[r²SCAN] a-InGaZnO₄ model prepared by cooling at 3 K/ps, O atom (neighbours Zn at 1.84 Å (which has 4 O), Ga at 1.88 Å (5 O), In at 2.14 Å (6 O); 2.32 Å from the defect) at an O vacancy (charge 0; the missing O was bonded to 1 In, 1 Ga and 2 Zn; nearest metals Ga at 1.6 Å, Zn at 1.9 Å, Zn at 2.5 Å, In at 2.5 Å and Ga at 3.5 Å) (remark: such values missed their lab check; a learned potential made the glass): quadrupole coupling C_Q of ¹⁷O = -2.81 MHz, field-gradient asymmetry η = 0.68
[r²SCAN] copper [No. 225], interstitial O paired with Zn substituting for Cu, supercell size: 108 sites (remark: not checked against measurements; only an order of magnitude, with no vibrational entropy): log10 of the equilibrium pairing constant (the pairs' concentration over the product of the lone atoms', all per host atom, in dilute solution at 100 °C) = 2.0, log10 of the equilibrium pairing constant (the pairs' concentration over the product of the lone atoms', all per host atom, in dilute solution at 400 °C) = 1.8
[RPBE-D3//r2SCAN+rVV10] SiMe4 adsorbed on bare α-quartz SiO2(0001), closed by siloxane bridges, coverage 0.70 per nm², intact (remark: not checked against measurements): adsorption energy (negative if bound) = -0.36 eV
[transition-state theory on RPBE with r2SCAN+rVV10's prefactor] single Mo atom adsorbed at the B step edge (triangular microfacet) of Ir(111) (remark: the same calculation in r2SCAN+rVV10 missed its lab check on barriers): rate per path of descending the step by a hop (25 °C) = 5000 s⁻¹, rate per path of descending the step by a hop (100 °C) = 300000 s⁻¹, rate per path of descending the step by a hop (250 °C) = 3.3e+07 s⁻¹, rate per path of descending the step by a hop (400 °C) = 4.4e+08 s⁻¹
[r²SCAN] an O vacancy holding one H in amorphous Ga-Zn oxide (Ga:Zn = 1:1) (remark: a learned potential made the glass; not checked against measurements): standard deviation over sites of the reaction energy per H of filling the vacancy from H2 gas (charge 0 when empty and +1 when filled, Fermi level at the conduction band minimum) = 0.27 eV, standard deviation over sites of the reaction energy per H of filling the vacancy from H2 gas (charge +2 when empty and +1 when filled, Fermi level at the conduction band minimum) = 0.53 eV
[r²SCAN] Au [Fm-3m], Sc on Au's site at the top of the slip by 1/6[11-2] on (111) (remark: not checked against measurements): segregation energy (on the site nearest the fault plane, negative if bound) = 0.048 eV, segregation energy (on the lowest site near the fault, negative if bound) = -0.009 eV, change in the fault energy per 1% of sites (estimated for a dilute random solution) = 2.6 mJ/m²
[r²SCAN] substitutional Al at the Ti site in an amorphous HfO₂ stack between TiN(111) electrodes with 5.2 extra O/nm², electrode surface layer at interface 1, local coordination 3×N + 3×O, areal concentration 8.6×10¹³ cm⁻² (remark: one site in one model; not checked against measurements): formation energy at the electrode's Fermi level (against fcc Al and hcp Ti) = 1.31 eV
[ωB97M-V//ωB97X-D3(BJ)] gaseous ZrF3Cl, name: chlorotrifluorozirconium: Zr 4d share of the extra electron's orbital in the relaxed anion = 62 %, Zr 5s share of the extra electron's orbital in the relaxed anion = 26 %, F 2p share of the extra electron's orbital in the relaxed anion = 5 %, share of the extra electron's orbital in the relaxed anion that lies outside the free atoms' occupied shells = 4 %, root-mean-square radius of the extra electron's orbital in the relaxed anion = 1.7 Å
[harmonic transition-state theory on r2SCAN+rVV10//rev-vdW-DF2] the reaction CH3C(CH2)CHC(CH3)CH2O* → dmpd* + O* on Ru(0001), dmpd: 2,4-dimethylpentadienyl (remark: the same calculation in rev-vdW-DF2 missed its lab check on barriers): log10 of the forward rate constant in s⁻¹ (200 °C) = 5.3, log10 of the forward rate constant in s⁻¹ (300 °C) = 6.8, log10 of the forward rate constant in s⁻¹ (400 °C) = 7.9, log10 of the backward rate constant in s⁻¹ (300 °C, per site at unit coverages) = -5.5
[PBEsol] hydroxylated monoclinic HfO2(-111), with 2.3 terminal OH and 2.3 bridging OH per nm², band of the skeletal bend at CH bonded to two C (mixed with the skeletal bend at C bonded to two C and N; the 2nd highest in wavenumber of 3 such; 2 modes per cell) at the reacting site after the step OH* + aniline → NHPh* + H2O, 1.3 nm² cell (remark: such values missed their lab check in r2SCAN+rVV10; the product may have lower forms): harmonic wavenumber (intensity-weighted mean) = 593 cm-1
[ωB97M-V//ωB97X-D3(BJ)] gaseous Mo(PhEt), name: (ethylbenzene)molybdenum: change in the cation's energy on relaxing from the neutral's geometry = -0.01 eV, change in the anion's energy on relaxing from the neutral's geometry = -0.03 eV
[r²SCAN] amorphous oxide of Ga and Zn in the atomic ratio 5:1, Ga atom (bonded to 4 O at 1.83 to 1.86 Å) (the higher in coupling of 2 such), melt-quench model no. 2, without defects (remark: such values missed their lab check; a learned potential made the glass): quadrupole coupling C_Q of ⁷¹Ga = 26.9 MHz, field-gradient asymmetry η = 0.23
[TASK on r2SCAN geometries] 3C-SiC (F-43m) with Sn on 3.12% of the C sites (1.5×10²¹ cm⁻³), periodic array of neutral dopants, at the undoped r2SCAN lattice, no spin-orbit coupling (remark: not checked against measurements): shift on doping of the lowest level into which the conduction band edge splits = -0.370 eV, spectral weight of the lowest level into which the conduction band edge splits = 31 %, shift on doping of the second-lowest level into which the conduction band edge splits = 0.127 eV, spectral weight of the second-lowest level into which the conduction band edge splits = 65 %
[LAK + Landauer transport] O in the asymmetric 52.2° Σ75 GB with boundary planes (3 4̄ 0) and (2 1̄1 10) in CsCl-structure RuAl, lowest-energy configuration found, 4.5 solute atoms/nm² (remark: the same calculation in r2SCAN missed its lab check on pure metals' clean boundaries; the solute changed the boundary's structure; a lower structure may exist; without spin, though a magnetic state lies lower): specific resistance added to the clean boundary's = 0.91 fΩ m², specific resistance = 2.32 fΩ m², mean electron reflection probability (incident from the (3 -4 0) grain) = 75.8 %, mean electron reflection probability (incident from the (2 -11 10) grain) = 75.9 %, Landauer conductance per area = 0.3271 ×10¹⁵ S/m²
[ωB97M-V//ωB97X-D3(BJ)] dissociative electron attachment to gas-phase RhH(PF₃)₃ forming PF₃⁻ and RhH(PF₃)₂ (remark: not checked against measurements): thermochemical threshold energy at 0 K = 2.02 eV
[HSE06+rVV10 on r2SCAN+rVV10 geometries] single Re atom on freestanding pristine monolayer 1H-MoS₂ (remark: not checked against measurements; the top is a crossing of two electronic states; a trap on the path costs more to leave; assumes that the spin changes freely): barrier to pass through the sheet from where it lands = 0.94 eV
[scalar-relativistic r2SCAN] isolated neutral In–Cs diatomic system, most stable electronic state found within the spin-unrestricted approach: expectation value of S² (2.4 Å apart) = 2.01, expectation value of S² (2.6 Å apart) = 2.01, expectation value of S² (2.8 Å apart) = 2.01, expectation value of S² (3 Å apart) = 2.01
[r2SCAN+rVV10] zinc-blende-type GaN alloyed with Er at a cation fraction of 33.3%, fully relaxed Ga₃₂Er₁₆N₄₈ supercell, one special quasi-random structure: effective coordination number of Ga = 4.0, mean bond length of Ga = 1.972 Å, effective coordination number of Er = 4.0, mean bond length of Er = 2.205 Å, effective coordination number of N = 3.7, mean bond length of N = 2.019 Å
[harmonic transition-state theory on RPBE//rev-vdW-DF2] RhCl(PF₃)₂* → RhCl(PF₃)* + PF₃* on NH-precovered Rh(111) (3.8 NH/nm²), A = 1.57 nm² (remark: may be too fast, as any rise to the separated fragments isn't counted): log10 of the reaction probability per collision from the gas (300 °C, if the layer doesn't block it) = 0.0
[scalar-relativistic MP2] an isolated pair of neutral K and Ni atoms, lowest electronic state found, spin-unrestricted (remark: unlike r2SCAN's): net number of unpaired spins (0.4 Å apart) = 3
[B3LYP-D4/C-PCM with no outer waters] [CdCl₃(OH)]²⁻(aq), singlet with a tetrahedral ligand arrangement: O-H bond length of the most positive H = 0.969 Å, zero-point energy = 35.1 kJ/mol, coordination number of Cd = 4
[r2SCAN with HSE06 band edges] gallium arsenide, Co interstitial defect (Coᵢ), using elemental reference phases for the atomic chemical potentials (remark: a lower state may be missing; not checked against measurements): formation energy with Fermi level in mid gap = 1.90 eV, most stable charge with Fermi level in mid gap = 1 e
[r2SCAN on r2SCAN+rVV10 geometries] antipolar Pbca Hf₀.₅Zr₀.₅O₂ (010) slab in vacuum (6 cation layers), indices based on a 10.0 × 5.2 × 5.1 Å unit cell, layered Hf/Zr ordering, bare surfaces (remark: not checked against measurements): surface energy (mean of both faces) = 1.83 J/m2, energy relative to the bulk monoclinic (P21/c) phase = 522.8 meV per cation, energy of the crystal that it was cut from relative to the bulk monoclinic (P21/c) phase = 40.9 meV per cation, magnitude of the difference between its faces' vacuum levels = 0.90 eV
[B2GP-PLYP-D3(BJ)//ωB97X-D3(BJ)] ion-pair production in the gas phase (e + SiHFCl → SiFCl⁺ + H⁻ + e) (remark: not checked against measurements): thermochemical threshold energy at 0 K = 11.36 eV
[PBEsol] polar orthorhombic (Pca21) HfO2 with Ca on 3.12% of the cation sites and compensating vacancies on 1.56% of the O sites, (001) film at -1% biaxial strain, one quasi-random Hf31CaO63 cell, single domain, axis 1 the long one and 3 along the polarization as counted from fluorite (remark: not checked against measurements): elastic constant C44 = 88 GPa, elastic constant C55 = 90 GPa, elastic constant C66 = 129 GPa
[CCSD(T)//ωB97X-D3(BJ)] the gas-phase ion-pair formation e⁻ + Cu(NH2)2 → Cu(NH2)⁺ + NH2⁻ + e⁻ (remark: not checked against measurements): thermochemical threshold energy at 0 K = 9.87 eV
[optB88-vdW//rev-vdW-DF2] reaction HN(CH3)2* → N(CH3)2* + H* on Si-terminated ZrSi2(021) (axes c < a < b) (remark: not checked against measurements): reaction energy (each species adsorbed separately) = -0.95 eV
[r2SCAN+rVV10] In cluster with 6 atoms on Ta(110), minimum-energy configuration found, non-reacted with the surface (remark: this method missed its lab check; a larger cell may hold a lower, longer shape): binding energy per atom against isolated adatoms (positive if bound) = 0.27 eV, energy to detach one atom as an isolated adatom = 0.40 eV, binding energy per atom against free atoms (positive if bound) = 3.45 eV, energy to split into adsorbed clusters of 4 and 2 atoms = 0.60 eV, energy to split into adsorbed clusters of 3 and 3 atoms = 0.59 eV
[PBEsol] molybdenum [No. 229], migration of a substitutional Cu impurity atom into a neighboring V_Mo, jump distance 2.73 Å, fractional displacement (0.5, 0.5, 0.5) (remark: not checked against measurements): energy barrier = 0.52 eV
[ωB97M-V//ωB97X-D3(BJ)] TaO₂H⁺(g) dissociating from its rearranged geometry to TaO₂⁺(g) and H(g) (remark: not checked against measurements): dissociation energy at 0 K = 3.82 eV
[ωB97M-V//ωB97X-D3(BJ)] gaseous Y(vinyl)Cl, name: chloro(vinyl)yttrium (remark: not checked against measurements): adiabatic electron affinity (the anion is rearranged) = 0.98 eV
[PW6B95-D3(BJ)//ωB97X-D3(BJ)] the reactant complex of the gas-phase insertion TaI5 + SiCl2 → Ta(SiCl2I)I4, singlet (remark: not checked against measurements): enthalpy at 298 K relative to the separated reactants = -68.9 kJ/mol